First-principles data

(100)-oriented tetragonal Fe2MnPt surface [I4/mmm], 7.2 Å film | DFT (PBEsol) (remark: not the ground state) | specific surface energy: 2.3 J/m2
(11-20)-oriented hexagonal BrCs surface [P63/mmc], 12.4 Å film | PET-OMAD-S+D3(BJ) (machine-learned potential) | specific surface energy: 0.3 J/m2
(110)-oriented tetragonal Au2MoNi surface [P4mm], 7.8 Å film | DFT (PBEsol) | specific surface energy: 1.8 J/m2
Ta3Mo [Pmma], (100) surface, 11.5 Å film | WC (remark: doubtful: it includes the strain energy of another functional's geometry) | specific surface energy: 2.7 J/m2
(100)-oriented orthorhombic AlCu2Se2Te surface [Cmc21], 11.8 Å film | WC (remark: doubtful: it includes the strain energy of another functional's geometry) | specific surface energy: 0.4 J/m2
(110)-oriented cubic Ba2MnO6Po surface [Fm-3m], 11.6 Å film | r2SCAN meta-GGA (remark: not the ground state) | specific surface energy: 1.1 J/m2
(100)-oriented tetragonal Po3Ra surface [P4/mbm], 4.1 Å film | PET-MAD-S 1.6 (machine-learned potential) | specific surface energy: 0.3 J/m2
(110)-oriented monoclinic Br4Cl2IrK2 surface [C2/m], 11.5 Å film | HSE06 hybrid DFT (remark: doubtful: it includes the strain energy of another functional's geometry) | specific surface energy: 0.0 J/m2
(11-20)-oriented rhombohedral Fe3Ni5 surface [R3m], 3.7 Å film | EAM (force field) | specific surface energy: 1.9 J/m2
ScPt2Zn [I-4m2], (100) surface, 7.6 Å film | r2SCAN meta-GGA | specific surface energy: 1.8 J/m2
(010)-oriented monoclinic La6RuTe5 surface [C2/m], 13.4 Å film | SCAN+rVV10 (remark: doubtful: it includes the strain energy of another functional's geometry) | specific surface energy: 0.7 J/m2
CaY3Zr2N6 [C2/m], (100) surface, 21.3 Å film | r2SCAN+rVV10+SOC (remark: doubtful: it includes the strain energy of another functional's geometry) | specific surface energy: 1.6 J/m2